First-principles data

rVV10 gives Sn3S5Se [P31m] (+1.5% biaxial strain in the (0001) plane) a V/N of 24.5 Å³ per atom.

GGA-PBEsol predicts that Zn2SnGeP4 [#82] (sheared by +3.6% between the [100] and [001] axes) has a min. optical phonon freq. at Γ (imag. as negative) of 85.28 cm-1.

PET-OMat-S (machine-learned potential) gives NaIn3As2Te2 [#115] (remark: without LO-TO splitting) a highest-frequency Γ mode without LO–TO splitting of 208 cm-1.

DD-RSH-CAM gives ilmenite-type MnGeO3 a calculated bandgap energy of 5.08 eV.

EAM (force field) gives PdAu3 [#44] a highest Γ-point phonon frequency of the simulation cell of 147.8 cm-1 and a ΔH_mix from the P63/mmc end members Pd and Au of -23.99 meV per atom.

GGA-PBEsol predicts that Sn8S3SeTe4 [#166] (using the Pb8S3SeTe4 cell parameters) has a calculated bandgap energy of 0.00 eV.

rVV10 gives TiSn3S3Se5 [#156] (remark: doubtful: the gap is so narrow that the bands may be inverted) a conduction-band effective mass of 0.60 mₑ.

BEEF-vdW gives GaSiO3 [#162] a min. optical phonon freq. at Γ (imag. as negative) of 190.1 cm-1.

r²SCAN predicts that GdScO3 [Pnma] (-2% uniaxial strain along [001]) has a net magnetization of 1.40 μB per atom.

HSE gives HfZr4MoN6 [#156] a calculated bandgap energy of 0.00 eV.

vdW-DF3-opt2 predicts that Ru2PtNi [#65] (+1.6% equibiaxial strain in (100)) has a near-Fermi-level density of states (DOS, window half-width ≈ 0.2 eV) of 1.549 states/eV per atom, an average band velocity magnitude at E_F of 3.420 10⁵ m/s, an energy relative to the unstrained structure of 8.795 meV per atom and a mean in-plane normal stress in the tension-positive convention of 6.687 GPa.

GGA-PBEsol predicts that BaMgPd2In2 [#164] has a calculated bandgap energy of 0.00 eV.

r2SCAN+SOC gives In4NAs3 [#156] (P = 1.5 GPa) a V/N of 24.5 Å³ per atom.

SevenNet-l3i5 (machine-learned potential) predicts that Sn5SSe3Te [#160] has a modulus of rigidity (Hill average) of 14.22 GPa, a Young's modulus E in the Hill approximation of 37.59 GPa, an elastic modulus C11 of 67.26 GPa, an elastic modulus C12 of 25.83 GPa, an elastic modulus C13 of 27.45 GPa and an elastic modulus C33 of 35.95 GPa.

GGA-PBEsol gives Rb3Tl2InO6 [#12] a min. optical phonon freq. at Γ (imag. as negative) of 71.60 cm-1.

optB86b-vdW predicts that CaAl2O4 [#11] (+1.2% [100] uniaxial strain) has a calculated bandgap energy of 5.23 eV.